First-principles data

Task: estimate the RPBE on r2SCAN+rVV10 geometries result for a shorted metal-ferroelectric-metal structure of Pca2_1 Hf₀.₅Zr₀.₅O₂(111) with Ru(0001) as top and bottom electrodes (cation-ordered monodomain film of 6 cation layers, hcp Ru strained to the film lattice, sharp interfaces, P relative to cubic fluorite, top interface with 1/2 excess N per terminal cation, P toward the bottom electrode) (remark: not checked against measurements; includes any change in the interface's reconstruction).
Answer: energy of the N-enriched interface relative to the stoichiometric one (N₂ reservoir at 0 K, no corrections) 0.10 eV per N added

Task: estimate the HISS result for an N DB with three Ga back bonds near the Al₂O₃/(0001) GaN interface (1.0 Å into the GaN from interface 2, the N face, (000-1), of GaN against Al2O3, total charge +1, reaction: among the atoms of N-H + H on an anion, a step that breaks N-H, O-H, Al-O, Al-O and Al-O and forms N-H, O-Al and O-H) (remark: one path at one site in one model; not checked against measurements).
Answer: final-state energy minus the summed energies of the lone neutral dangling bond, gas-phase H₂ and a hole at the GaN valence band edge -4.64 eV

Task: estimate the DFT-HSE06 result for indium gallium zinc oxide (ZnInGaO₄) (R3m) (chemically ordered configuration).
Answer: Ga self-force constant along the softest principal axis 17.1 eV/Å², on-site force constant of Ga along the intermediate principal axis 20.3 eV/Å² and maximum principal value of the onsite force-constant tensor Φii of the gallium atom 20.3 eV/Å²

Task: estimate the RPBE//rev-vdW-DF2 result for SiH₂ on Pt(111) (remark: the same calculation in rev-vdW-DF2 missed its lab check).
Answer: formation energy referenced to gas-phase SiH₄ and H₂ -1.35 eV

Q: What does r2SCAN+rVV10 give for wurtzite GaN with Lu on 33.3% of the cation sites ((0001) film at -1% biaxial strain, one quasi-random Ga32Lu16N48 cell, single domain) (remark: not checked against measurements)?
A: The stiffness matrix element C11 is 268 GPa, the stiffness matrix element C12 is 141 GPa, the stiffness matrix element C13 is 125 GPa, the stiffness matrix element C33 is 244 GPa and the stiffness matrix element C44 is 65 GPa.

Q: What does HSE06-D3(BJ)//r2SCAN+rVV10 give for CF3COOH adsorbed on amorphous HfO2 with 6.7 OH per nm² (1.19 nm² cell) (remark: not checked against measurements; one patch of a glass that a learned potential made)?
A: The non-dissociative adsorption energy (negative if bound) is -1.09 eV.

Task: estimate the DFT-r2SCAN result for the N-N pair (N_C–Nᵢ) in 4H-silicon carbide (4H polytype, charge 0, Cs symmetry, local vibrational mode: the highest of 5, shared by the defect's N and N).
Answer: ¹⁴N → ¹⁵N isotope shift of the harmonic frequency with both defect N atoms substituted -40.6 cm^-1

Task: estimate the ωB97X-D3(BJ) result for the gas-phase reaction Ru(EtCp)(dmpd) + Si(NH2)4 → Ru(NHSi(NH2)3)(dmpd) + EtCpH (second reactant: a molecular model of an amino group; surface modeled: silicon nitride; EtCpH: 1-ethylcyclopentadiene, dmpd: 2,4-dimethylpentadienyl) (remark: the new group bends back onto the metal, which a surface may not allow).
Answer: entropy change of the reaction at 298 K and 1 bar 28.9 J/(mol K) and zero-point vibrational energy contribution to the heat of reaction -2.2 kJ mol⁻¹